Crystal  Space group  System  Functional  Remark  Result
GeVCSn  P-4m2  -  PBEsol  -  magnetic moment 0.2 μB per atom
GeCrTe3  -  two-dimensional crystal, +1% biaxial strain in its plane  r2SCAN  -  magnetic moment 0.6 μB per atom
MgMn2Se3  Cmcm, No. 63  +3% biaxial strain in the (001) plane  PBE  -  magnetic moment 0.0 μB per atom
B4NPAs2  R3m, No. 160  -  GFN1-xTB (tight binding)  -  elastic constant C44 116.9 GPa
Ta2Mo2GeSi7  P4mm  -  LAK  -  formation energy -0.3 eV per atom
CaBe3Co  Cmcm, No. 63  -  PBE  -  lattice constant a 5.751 Å; lattice constant b 8.495 Å; lattice constant c 5.456 Å
RuIn3  P42/mnm, No. 136  +3% uniaxial strain along [001]  PBEsol  doubtful: the gap is so narrow that the bands may be inverted  hole mass (harmonic mean over directions) 0.315 m_e
TiMn2Pd3  P31m  -  PBE  -  formation energy -0.3 eV per atom